{"formula": "orthorhombic lithium hydroxide (LiOH)", "sg": "Ama2", "xc": "AFQMC", "atomization energy per atom [eV per atom]": 3.938, "experimental value": "LiOH (P4/nmm): cohesive energy = 1111.1 kJ/mol (298.15 K, atomisation enthalpy at 298 K)"}
{"formula": "monoclinic iodine monochloride (ICl)", "sg": "Cm", "xc": "AFQMC", "atomization energy per atom [eV per atom]": 1.503}
{"formula": "Ca2ZnO3", "sg": "Immm", "xc": "AFQMC", "atomization energy per atom [eV per atom]": 4.741}
{"formula": "rhombohedral RbBiSeTe", "sg": "R3m", "xc": "AFQMC", "atomization energy per atom [eV per atom]": 2.896}
{"formula": "MgSiO3", "sg": "Pm-3m", "xc": "AFQMC", "atomization energy per atom [eV per atom]": 5.577}
{"formula": "Sr2SiO4", "sg": "I4/mmm", "xc": "AFQMC", "atomization energy per atom [eV per atom]": 5.813}
{"formula": "tetragonal ZnAlBO4", "sg": "I-4", "xc": "AFQMC", "atomization energy per atom [eV per atom]": 5.779}
{"formula": "monoclinic SbNO", "sg": "Cc", "xc": "AFQMC", "atomization energy per atom [eV per atom]": 3.460}
{"formula": "Be4S3O", "sg": "P-43m", "xc": "AFQMC", "atomization energy per atom [eV per atom]": 4.775}
{"formula": "trigonal SrBeAsH", "sg": "P3m1", "xc": "AFQMC", "atomization energy per atom [eV per atom]": 3.462}
{"formula": "rhombohedral NaAlS2", "sg": "R-3m", "xc": "AFQMC", "atomization energy per atom [eV per atom]": 3.814}
{"formula": "monoclinic Li5AuO4", "sg": "C2/m", "xc": "AFQMC", "atomization energy per atom [eV per atom]": 3.930}
{"formula": "monoclinic BaMg3SnN4", "sg": "Cm", "xc": "AFQMC", "atomization energy per atom [eV per atom]": 4.014}
{"formula": "rhombohedral Ba2MgB2O6", "sg": "R-3m", "xc": "AFQMC", "atomization energy per atom [eV per atom]": 6.140}
{"formula": "Si2STe2Se", "sg": "Cm", "xc": "AFQMC", "atomization energy per atom [eV per atom]": 3.647}
{"formula": "tetragonal BaCa2PSb", "sg": "P4mm", "xc": "AFQMC", "atomization energy per atom [eV per atom]": 3.554}
{"formula": "tetragonal LiNa2CuO2", "sg": "I4/mmm", "xc": "AFQMC", "atomization energy per atom [eV per atom]": 3.488}
{"formula": "tetragonal Li2TlAsO4", "sg": "I-42m", "xc": "AFQMC", "atomization energy per atom [eV per atom]": 4.181}
{"formula": "orthorhombic InHI", "sg": "Immm", "xc": "AFQMC", "atomization energy per atom [eV per atom]": 2.442}
{"formula": "rhombohedral RbAgF2", "sg": "R-3m", "xc": "AFQMC", "atomization energy per atom [eV per atom]": 3.288}
{"formula": "tetragonal BeCN2", "sg": "I-42d", "xc": "AFQMC", "atomization energy per atom [eV per atom]": 5.701}
{"formula": "PbAl2S4", "sg": "I422", "xc": "AFQMC", "atomization energy per atom [eV per atom]": 4.352}
{"formula": "zinc-blende GaAs", "sg": "F-43m", "xc": "AFQMC", "atomization energy per atom [eV per atom]": 3.391, "experimental value": "cohesive energy = 3.35 eV per atom (Born-Haber cycle)"}
{"formula": "orthorhombic SiS2", "sg": "Ibam", "xc": "AFQMC", "atomization energy per atom [eV per atom]": 4.362, "experimental value": "cohesive energy = 4.21 eV per atom (heats of formation)"}